Relaxed structures from a DFT study of SiH3SiHSiH3 adsorbed on Si-terminated Mo3Si(110) precovered with 8.9 Si per nm²

They can include metastable forms and reference structures, such as a clean host or a free molecule. Learned potentials proposed many of the starting structures, and made any amorphous part.

A slab (H7Mo48Si39), relaxed in rev-vdW-DF2 with the first 32 atoms held:
94
Lattice="11.9807 0 0 -3.9936 11.2955 0 0 0 25" pbc="T T F"
Si 5.99 0 6
Si 9.984 1.412 6
Si 1.997 2.824 6
Si 5.99 4.236 6
Si -1.997 5.648 6
Si 1.997 7.06 6
Si 5.99 8.472 6
Si -1.997 9.884 6
Mo 0.499 0.706 6.865
Mo 3.494 0.706 6.865
Mo -0.499 3.53 6.865
Mo 8.486 3.53 6.865
Mo 4.493 6.354 6.865
Mo 7.488 6.354 6.865
Mo 0.499 9.178 6.865
Mo 3.494 9.178 6.865
Mo 7.987 0.706 7.729
Mo 5.99 2.118 7.729
Mo 3.994 3.53 7.729
Mo 1.997 4.942 7.729
Mo 0 6.354 7.729
Mo -1.997 7.766 7.729
Mo 7.987 9.178 7.729
Mo 5.99 10.589 7.729
Mo 1.498 2.118 8.594
Mo 10.483 2.118 8.594
Mo 6.489 4.942 8.594
Mo 9.485 4.942 8.594
Mo 2.496 7.766 8.594
Mo 5.491 7.766 8.594
Mo -1.498 10.589 8.594
Mo 1.498 10.589 8.594
Si 0.008 0 9.443
Si 3.995 1.405 9.439
Si 3.987 5.654 9.439
Si 7.983 7.06 9.437
Si 0.002 8.477 9.438
Si 3.996 9.878 9.43
Si 7.998 2.823 9.451
Si -0.015 4.233 9.454
Mo 6.532 0.75 10.315
Mo 9.465 0.665 10.318
Mo 5.468 3.473 10.287
Mo 2.507 3.589 10.296
Mo 1.451 6.307 10.313
Mo -1.471 6.398 10.323
Mo -2.528 9.134 10.321
Mo 6.534 9.216 10.315
Mo 2.018 0.734 11.132
Mo 0.004 2.116 11.148
Mo 7.98 4.941 11.139
Mo 5.969 6.322 11.126
Mo 3.997 7.755 11.142
Mo 0.001 10.603 11.147
Mo 9.98 3.524 11.171
Mo 2 9.186 11.158
Mo 4.478 2.045 12.068
Mo 7.63 2.172 12.132
Mo 3.524 5.003 12.073
Mo 8.416 7.627 12.114
Mo -0.421 7.921 12.105
Mo 4.421 10.452 12.073
Mo 7.554 10.712 12.114
Mo 0.344 4.89 12.16
Si 2.093 2.95 12.745
Si 5.907 4.101 12.734
Si 1.951 6.937 12.732
Si 6.076 0.132 12.777
Si 9.972 1.338 12.799
Si 9.953 5.69 12.785
Si 6.076 8.559 12.766
Si -2.095 9.793 12.78
Si 3.32 0.446 13.648
Si 0.88 0.941 13.633
Si 7.081 6.12 13.638
Si 3.263 8.812 13.644
Si 0.758 9.558 13.647
Si -0.443 3.057 13.697
Si 8.41 3.987 13.699
Si 4.644 6.63 13.652
Si -0.091 6.43 14.168
Si 8.044 0.676 14.299
Si -2.18 7.749 14.284
Si 6.079 10.554 14.29
H 2.027 5.696 16.363
Si 0.683 6.367 16.372
H -0.347 9.344 16.805
H -1.015 3.704 16.869
H 2.09 9.2 16.907
Si 0.811 8.531 17.288
Si -0.885 5.044 17.519
H 9.771 5.733 17.485
H 0.739 8.429 18.778
H -0.462 4.859 18.94

A slab (H7Mo48Si39), relaxed in rev-vdW-DF2 with the first 32 atoms held:
94
Lattice="11.9807 0 0 -3.9936 11.2955 0 0 0 25" pbc="T T F"
Si 5.99 0 6
Si 9.984 1.412 6
Si 1.997 2.824 6
Si 5.99 4.236 6
Si -1.997 5.648 6
Si 1.997 7.06 6
Si 5.99 8.472 6
Si -1.997 9.884 6
Mo 0.499 0.706 6.865
Mo 3.494 0.706 6.865
Mo -0.499 3.53 6.865
Mo 8.486 3.53 6.865
Mo 4.493 6.354 6.865
Mo 7.488 6.354 6.865
Mo 0.499 9.178 6.865
Mo 3.494 9.178 6.865
Mo 7.987 0.706 7.729
Mo 5.99 2.118 7.729
Mo 3.994 3.53 7.729
Mo 1.997 4.942 7.729
Mo 0 6.354 7.729
Mo -1.997 7.766 7.729
Mo 7.987 9.178 7.729
Mo 5.99 10.589 7.729
Mo 1.498 2.118 8.594
Mo 10.483 2.118 8.594
Mo 6.489 4.942 8.594
Mo 9.485 4.942 8.594
Mo 2.496 7.766 8.594
Mo 5.491 7.766 8.594
Mo -1.498 10.589 8.594
Mo 1.498 10.589 8.594
Si 7.985 2.837 9.443
Si 0.011 4.229 9.441
Si 7.979 7.068 9.426
Si 0.002 8.481 9.427
Si 3.982 9.885 9.441
Si -3.987 11.293 9.436
Si 3.991 1.409 9.457
Si 4.003 5.654 9.451
Mo 9.441 0.666 10.305
Mo 6.472 0.798 10.325
Mo 5.429 3.474 10.332
Mo 2.576 3.571 10.307
Mo 1.501 6.287 10.327
Mo -1.463 6.396 10.294
Mo -2.536 9.147 10.309
Mo 6.519 9.223 10.309
Mo 2.019 0.724 11.145
Mo -0.014 2.101 11.122
Mo 9.993 3.547 11.145
Mo 8.009 4.983 11.118
Mo 5.977 6.35 11.133
Mo 1.989 9.158 11.139
Mo 3.994 7.755 11.16
Mo 0 10.615 11.167
Mo -0.423 7.873 12.05
Mo 7.668 2.218 12.088
Mo 0.355 4.854 12.097
Mo 8.432 7.649 12.098
Mo 4.383 10.48 12.089
Mo 7.515 10.725 12.117
Mo 3.508 5.045 12.293
Mo 4.539 2.071 12.591
Si 6.076 0.04 12.724
Si 2.009 2.909 12.658
Si 6.016 4.169 12.686
Si 9.996 1.383 12.769
Si -1.963 5.731 12.772
Si 1.876 6.943 12.798
Si 6.104 8.613 12.772
Si -2.126 9.753 12.768
Si 7.18 6.116 13.65
Si 3.229 8.817 13.63
Si 0.698 9.467 13.618
Si 3.161 0.295 13.701
Si 0.822 0.924 13.652
Si -0.412 3.073 13.702
Si 8.509 3.988 13.655
Si 4.794 6.761 13.652
H 3.122 5.016 14.057
Si 8.034 0.691 14.172
Si -0.04 6.296 14.301
Si -2.045 7.752 14.294
Si 6.058 10.633 14.339
Si 3.876 3.57 14.529
Si 5.791 1.388 14.894
H 2.735 3.216 15.45
H 4.862 4.262 15.431
H 5.092 0.317 15.71
H 7.19 4.052 16.298
Si 6.537 2.766 16.684
H 7.539 1.913 17.401
H 5.399 3.044 17.613

A slab (H7Mo48Si39), relaxed in rev-vdW-DF2 with the first 32 atoms held:
94
Lattice="11.9807 0 0 -3.9936 11.2955 0 0 0 25" pbc="T T F"
Si 5.99 0 6
Si 9.984 1.412 6
Si 1.997 2.824 6
Si 5.99 4.236 6
Si -1.997 5.648 6
Si 1.997 7.06 6
Si 5.99 8.472 6
Si -1.997 9.884 6
Mo 0.499 0.706 6.865
Mo 3.494 0.706 6.865
Mo -0.499 3.53 6.865
Mo 8.486 3.53 6.865
Mo 4.493 6.354 6.865
Mo 7.488 6.354 6.865
Mo 0.499 9.178 6.865
Mo 3.494 9.178 6.865
Mo 7.987 0.706 7.729
Mo 5.99 2.118 7.729
Mo 3.994 3.53 7.729
Mo 1.997 4.942 7.729
Mo 0 6.354 7.729
Mo -1.997 7.766 7.729
Mo 7.987 9.178 7.729
Mo 5.99 10.589 7.729
Mo 1.498 2.118 8.594
Mo 10.483 2.118 8.594
Mo 6.489 4.942 8.594
Mo 9.485 4.942 8.594
Mo 2.496 7.766 8.594
Mo 5.491 7.766 8.594
Mo -1.498 10.589 8.594
Mo 1.498 10.589 8.594
Si 7.981 2.829 9.448
Si 0.005 4.233 9.449
Si 7.982 7.062 9.435
Si 0.014 8.478 9.434
Si 3.98 9.875 9.435
Si -3.987 11.291 9.43
Si 3.99 1.41 9.452
Si 3.995 5.656 9.456
Mo 9.441 0.66 10.296
Mo 6.493 0.767 10.325
Mo 5.438 3.487 10.311
Mo 2.544 3.594 10.307
Mo 1.501 6.292 10.336
Mo -1.449 6.398 10.298
Mo -2.527 9.133 10.307
Mo 6.52 9.219 10.305
Mo 2.008 0.717 11.127
Mo -0.021 2.09 11.122
Mo 8.002 4.967 11.128
Mo 5.978 6.34 11.135
Mo 9.981 3.528 11.154
Mo 4.001 7.754 11.169
Mo 1.998 9.177 11.168
Mo -0.009 10.594 11.16
Mo 7.621 2.198 12.106
Mo 0.357 4.854 12.111
Mo 8.438 7.655 12.094
Mo -0.409 7.883 12.072
Mo 4.407 10.474 12.069
Mo 7.545 10.704 12.091
Mo 4.41 2.049 12.203
Mo 3.564 5.011 12.3
Si 1.972 2.919 12.68
Si 5.992 4.107 12.714
Si 6.071 0.141 12.797
Si 9.944 1.318 12.76
Si -1.961 5.74 12.761
Si 1.903 6.919 12.814
Si 6.115 8.609 12.768
Si -2.1 9.769 12.764
Si 0.809 0.946 13.641
Si 7.189 6.089 13.637
Si 3.243 8.839 13.643
Si 3.271 0.342 13.67
Si -0.584 3.103 13.664
Si 8.565 3.946 13.665
Si 4.775 6.786 13.657
Si 0.719 9.541 13.651
H 3.471 4.832 14.131
Si 8.005 0.751 14.292
Si -0.034 6.301 14.303
Si -2.038 7.77 14.294
Si 6.031 10.603 14.304
Si 4.024 3.236 14.436
H 7.102 3.388 15.769
H 0.951 3.57 15.755
Si 2.326 3.114 16.13
Si 5.67 3.643 16.122
H 5.531 5.045 16.628
H 2.256 1.726 16.682
H 5.296 2.701 17.227
H 2.814 4.026 17.216

A slab (H7Mo48Si39), relaxed in rev-vdW-DF2 with the first 32 atoms held:
94
Lattice="11.9807 0 0 -3.9936 11.2955 0 0 0 25" pbc="T T F"
Si 5.99 0 6
Si 9.984 1.412 6
Si 1.997 2.824 6
Si 5.99 4.236 6
Si -1.997 5.648 6
Si 1.997 7.06 6
Si 5.99 8.472 6
Si -1.997 9.884 6
Mo 0.499 0.706 6.865
Mo 3.494 0.706 6.865
Mo -0.499 3.53 6.865
Mo 8.486 3.53 6.865
Mo 4.493 6.354 6.865
Mo 7.488 6.354 6.865
Mo 0.499 9.178 6.865
Mo 3.494 9.178 6.865
Mo 7.987 0.706 7.729
Mo 5.99 2.118 7.729
Mo 3.994 3.53 7.729
Mo 1.997 4.942 7.729
Mo 0 6.354 7.729
Mo -1.997 7.766 7.729
Mo 7.987 9.178 7.729
Mo 5.99 10.589 7.729
Mo 1.498 2.118 8.594
Mo 10.483 2.118 8.594
Mo 6.489 4.942 8.594
Mo 9.485 4.942 8.594
Mo 2.496 7.766 8.594
Mo 5.491 7.766 8.594
Mo -1.498 10.589 8.594
Mo 1.498 10.589 8.594
Si 0.006 0.006 9.439
Si 3.999 1.401 9.442
Si 3.988 5.651 9.434
Si 7.981 7.062 9.44
Si -0.001 8.483 9.432
Si 3.994 9.877 9.44
Si 7.998 2.823 9.454
Si -0.009 4.236 9.45
Mo 6.539 0.745 10.323
Mo 9.461 0.659 10.325
Mo 5.474 3.469 10.289
Mo 2.517 3.58 10.289
Mo 1.455 6.309 10.313
Mo -1.474 6.403 10.315
Mo -2.546 9.146 10.323
Mo 6.528 9.225 10.309
Mo 2.014 0.732 11.133
Mo 0.006 2.118 11.141
Mo 7.988 4.949 11.141
Mo 5.968 6.316 11.12
Mo 3.986 7.747 11.138
Mo 9.99 3.542 11.165
Mo 1.996 9.176 11.164
Mo 0.002 10.604 11.154
Mo 4.48 2.047 12.072
Mo 7.644 2.182 12.141
Mo 0.366 4.886 12.132
Mo 3.51 5.013 12.062
Mo 8.428 7.631 12.117
Mo -0.426 7.908 12.075
Mo 4.418 10.43 12.117
Mo 7.546 10.718 12.146
Si 2.089 2.952 12.738
Si 5.901 4.114 12.734
Si 6.079 8.506 12.713
Si 6.08 0.136 12.787
Si 9.992 1.396 12.778
Si -1.966 5.723 12.788
Si 1.914 6.929 12.771
Si -2.086 9.792 12.783
Si 0.901 0.929 13.646
Si 7.1 6.12 13.64
Si 4.658 6.605 13.648
Si 3.339 0.438 13.65
Si -0.424 3.075 13.699
Si 8.466 4.014 13.684
Si 3.243 8.788 13.655
Si 0.748 9.544 13.655
Si 6.004 10.584 14.161
Si 8.07 0.814 14.294
Si -0.038 6.395 14.3
Si -2.078 7.794 14.281
H 6.646 8.251 16.193
Si 6.266 9.7 16.315
H -2.673 10.631 16.526
H 3.079 9.684 16.645
H -0.254 1.068 17.202
Si 8.042 10.903 17.273
Si 4.262 9.974 17.511
H 8.168 0.082 18.01
H 4.253 9.04 18.678
H 8.223 10.513 18.704

A slab (H7Mo48Si39), relaxed in rev-vdW-DF2 with the first 32 atoms held:
94
Lattice="11.9807 0 0 -3.9936 11.2955 0 0 0 25" pbc="T T F"
Si 5.99 0 6
Si 9.984 1.412 6
Si 1.997 2.824 6
Si 5.99 4.236 6
Si -1.997 5.648 6
Si 1.997 7.06 6
Si 5.99 8.472 6
Si -1.997 9.884 6
Mo 0.499 0.706 6.865
Mo 3.494 0.706 6.865
Mo -0.499 3.53 6.865
Mo 8.486 3.53 6.865
Mo 4.493 6.354 6.865
Mo 7.488 6.354 6.865
Mo 0.499 9.178 6.865
Mo 3.494 9.178 6.865
Mo 7.987 0.706 7.729
Mo 5.99 2.118 7.729
Mo 3.994 3.53 7.729
Mo 1.997 4.942 7.729
Mo 0 6.354 7.729
Mo -1.997 7.766 7.729
Mo 7.987 9.178 7.729
Mo 5.99 10.589 7.729
Mo 1.498 2.118 8.594
Mo 10.483 2.118 8.594
Mo 6.489 4.942 8.594
Mo 9.485 4.942 8.594
Mo 2.496 7.766 8.594
Mo 5.491 7.766 8.594
Mo -1.498 10.589 8.594
Mo 1.498 10.589 8.594
Si 0.006 0.003 9.441
Si 3.998 1.4 9.443
Si 7.998 2.823 9.45
Si 3.989 5.652 9.435
Si 7.98 7.064 9.441
Si -0.001 8.483 9.43
Si 3.996 9.876 9.439
Si -0.009 4.235 9.451
Mo 6.537 0.744 10.319
Mo 9.462 0.657 10.324
Mo 5.471 3.471 10.287
Mo 2.517 3.579 10.29
Mo 1.457 6.309 10.311
Mo -1.475 6.402 10.312
Mo -2.547 9.146 10.324
Mo 6.528 9.224 10.318
Mo 2.011 0.731 11.139
Mo 0.004 2.115 11.143
Mo 7.988 4.949 11.137
Mo 5.969 6.319 11.123
Mo 3.989 7.749 11.142
Mo 9.988 3.539 11.164
Mo 1.998 9.177 11.161
Mo 0.002 10.603 11.153
Mo 4.477 2.048 12.071
Mo 7.637 2.186 12.126
Mo 0.368 4.884 12.128
Mo 3.509 5.013 12.064
Mo 8.432 7.629 12.124
Mo -0.421 7.906 12.066
Mo 4.418 10.436 12.116
Mo 7.546 10.718 12.162
Si 2.087 2.952 12.741
Si 5.899 4.113 12.734
Si 6.08 8.507 12.732
Si 6.077 0.14 12.784
Si 9.982 1.391 12.779
Si -1.962 5.717 12.782
Si 1.915 6.929 12.772
Si -2.081 9.796 12.781
Si 7.109 6.104 13.635
Si 4.664 6.603 13.65
Si 3.237 8.795 13.644
Si 0.748 9.543 13.648
Si 3.342 0.438 13.652
Si 0.9 0.937 13.659
Si -0.441 3.08 13.693
Si 8.477 4.002 13.678
Si 6.001 10.576 14.171
Si 8.049 0.829 14.284
Si -0.024 6.386 14.301
Si -2.043 7.789 14.252
H 7.488 7.169 16.377
Si 5.995 10.008 16.452
H 2.761 10.109 16.57
H 3.666 7.867 16.907
H 10.314 0.006 17.143
H -3.014 8.98 17.098
Si 7.582 8.43 17.176
Si 3.867 9.32 17.19
H 7.269 8.108 18.604
H 3.838 9.525 18.672
